{"formula": "rhombohedral BiGaO₃", "sg": "R3c", "xc": "r2SCAN", "calculated minimum direct band gap [eV]": 3.80}
{"formula": "trigonal nickel trifluoride", "sg": "P312", "xc": "r2SCAN", "calculated minimum direct band gap [eV]": 0.86}
{"formula": "monoclinic WTcCl₆", "sg": "C2", "xc": "r²SCAN+U+rVV10", "calculated minimum direct band gap [eV]": 0.65}
{"formula": "rhombohedral Li₂SiTeO₆", "sg": "R3", "xc": "HSE06", "calculated minimum direct band gap [eV]": 5.81}
{"formula": "tetragonal NaAlSiS₄", "sg": "I-4", "xc": "PBE", "calculated minimum direct band gap [eV]": 3.73}
{"formula": "cubic NaAg₃HfTe₄", "sg": "P-43m", "xc": "HSE06", "calculated minimum direct band gap [eV]": 2.96}
{"formula": "NH4IO3", "sg": "R3m", "xc": "HSE06", "calculated minimum direct band gap [eV]": 4.31}
{"formula": "monoclinic LuScCm₂O₆", "sg": "P2₁/c", "xc": "HSE06", "calculated minimum direct band gap [eV]": 5.83}